Task: estimate the r2SCAN result for Yb6IrO12 (R-3).
Answer: 2p-projected electron count per O site in the occupied bands 4.9 and DOS-weighted average of E − E_VBM over occupied O 2p states -2.82 eV

Task: estimate the r2SCAN result for Zr6PtC4 (Cmcm).
Answer: 4d-projected electron count per Zr site in the occupied bands 2.8, 5d-projected electron count per Pt site in the occupied bands 8.8, DOS-weighted average of E − EF over occupied Pt 5d states -4.02 eV, 2p-projected electron count per C site in the occupied bands 3.3 and DOS-weighted average of E − EF over occupied C 2p states -2.78 eV

Q: What does r2SCAN give for LaAg2Ga2 (P4/nmm)?
A: The 5d-projected electron count per La site in the occupied bands is 2.1, the DOS-weighted average of E − EF over occupied La 5d states is -2.06 eV, the 4f-projected electron count per La site in the occupied bands is 0.1, the DOS-weighted average of E − EF over occupied La 4f states is -1.56 eV, the 4d-projected electron count per Ag site in the occupied bands is 9.7 and the DOS-weighted average of E − EF over occupied Ag 4d states is -5.25 eV.

Task: estimate the r2SCAN result for Rh2PdSn4 (R-3m).
Answer: 5p-projected electron count per Sn site in the occupied bands 2.4 and DOS-weighted average of E − EF over occupied Sn 5p states -3.36 eV